First-principles data

FeNbSn (space group F-43m) by DFT (r2SCAN) => electron occupation of the 4d subshell per niobium atom 4.3, band center ε_4d − EF of occupied Nb states -2.18 eV, electron occupation of the 3d subshell per iron atom 6.8, band center ε_3d − EF of occupied Fe states -2.26 eV, electron occupation of the 5s subshell per tin atom 1.3, band center ε_5s − EF of occupied Sn states -8.18 eV
CIrRh₂Y (space group P4/mmm) by DFT (r2SCAN) => average net Bader charge per Y atom 1.77 e, average net Bader charge per Rh atom -0.26 e, average net Bader charge per Ir atom -0.42 e, average net Bader charge per C atom -0.82 e
TaTi₂ (space group P-1) by DFT (r2SCAN) => net magnetization 0.013 T, DOS spin polarization at EF 7 %
AgCeFrS₃ (space group Cmcm) by hybrid DFT (HSE06) => calculated band-gap energy 1.8 eV
Cl₇Fe₂Fr₂ (space group Cm) by r2SCAN+U+rVV10 shifted to the HSE06 gap => n(0) 1.72, ε∞ 2.94, n(589 nm) 1.99, optical birefringence (λ → ∞) 0.067, double refraction for 589 nm light 0.677, direct absorption onset at α = 1 μm⁻¹ 2.18 eV
Hf₃Re₂Zn (space group P4/mmm) by DFT (r2SCAN) => heat of formation -0.4 eV per atom
AsRh₂Sn (space group P2₁/m) by DFT (r2SCAN) => average net Bader charge per Rh atom -0.37 e, average net Bader charge per Sn atom 0.61 e, average net Bader charge per As atom 0.13 e
Rh₄Sb₃Sr₂Zn (space group P-4m2) by DFT (r2SCAN) => heat of formation -0.7 eV per atom